Simulation summary

Calculations on cobalt zinc oxide (CoZnO2) [P3m1] with DFT (LDA) (remark: not the ground state) yield a cell volume per atom of 11 Å^3/atom.

Calculations on Y2GaAs3 [P-6m2] with DFT-PBEsol yield a cell volume per atom of 23 Å^3/atom.

With SevenNet-0 (machine-learned potential), we obtain for kesterite-type Cu2S4SnZn (ε_[001] = -0.75%, uniaxial) an E_strain of 0.144 meV per atom and a stress along the uniaxial loading direction (positive for tension) of -0.298 GPa.

With hybrid DFT (HSE06), we obtain for cubic Na3SbSe4 a calculated bandgap energy of 1.9 eV.

With PET-OMAD-S+D3(BJ) (machine-learned potential), we obtain for a two-dimensional crystal of PdPtS2Se2 (uniaxial strain of +0.75% parallel to the shortest primitive vector) an E_strain of 0.527 meV per atom and a uniaxial stress as force per unit width (positive for tension) of 0.445 N/m.

Calculations on indium copper oxide (In3Cu5O4) [C2] with PBE+U (remark: doubtful: the gap is so narrow that the bands may be crossed or inverted) yield a calculated Eg (direct) of 0.284 eV.

With GW (G0W0@PBE), we obtain for ordered Mg0.5Zn0.5O [P3m1] a calculated bandgap energy of 3.4 eV. Experiment gives Mg0.5Zn0.5O (alloy) a band gap of 4.5 eV (film, metastable solid solution).

Calculations on AsCa3O7Ta [I4mm] with DFT (r2SCAN) (remark: doubtful: it includes the strain energy of another functional's geometry) yield a formation energy from the elements of -2.7 eV/atom.

Calculations on WAu [Pm-3m] with DFT-PBE yield a cell volume per atom of 17 Å^3/atom.

Calculations on the Er-Ga compound ErGa3 [Pm-3m] with DFT-PBEsol yield a calculated bandgap energy of 0.0 eV.

Calculations on rhombohedral BaO3Ti [R3m] ((0001)-plane biaxial strain: +1%) with rigid-ion Morse (force field) (remark: doubtful) yield an E_strain of 2.927 meV per atom and a ⟨σ∥⟩ (tension positive) of 3.605 GPa.

With WC, we obtain for L10 AuPd (remark: doubtful: it includes the strain energy of another functional's geometry) a relative energy E_rel (reference: P4/nmm ordering) of -31.75 meV per atom.